Calculated properties

According to PBE0-D3(BJ)//ωB97X-D3(BJ), the gas-phase dissociative electron attachment e⁻ + SiOI2 → SiI2 + O⁻ (remark: not checked against measurements) has a thermochemical reaction threshold ΔE(0 K) of 3.99 eV.

At the r2SCAN on HSE06 geometries level, the Mg_{Zn}-V_{Zn} complex in wurtzite ZnO (charge +1, spin 3/2, about Cs symmetry, nucleus: O with 3 Zn at 2.01 to 2.02 Å, 3.63 Å from the atom with the most spin) (remark: in a test radical the isotropic part was over 25% off the all-electron value) shows a ¹⁷O isotropic hyperfine coupling constant of -23.7 MHz and an A_dip(¹⁷O) (A∥ = A_iso + 2A_dip) of -27.8 MHz.

According to HSE06 + Boltzmann transport with a constant mean free path, YAuIn [#189] (structure optimized with r2SCAN) (remark: the same calculation in r2SCAN missed its lab check; so anisotropic that a polycrystal's value can lie far from the mean) has a Hall carrier density at 295 K from the absolute value of the average Hall coefficient of 0.352 ×10²² cm⁻³.

At the rev-vdW-DF2//r2SCAN+rVV10 level, the reaction AsH3 → AsH2* + H* (opening one of the surface's Si-Si bonds) on Si(100) (2×1) reconstructed surface with every dimer atom capped by one H (1.18 nm² surface unit cell) (remark: r2SCAN+rVV10 missed its lab check on barriers) shows a ΔE‡ (from the adsorbed state) of 1.71 eV and a transition-state energy referenced to the reactants at infinite separation of 1.51 eV.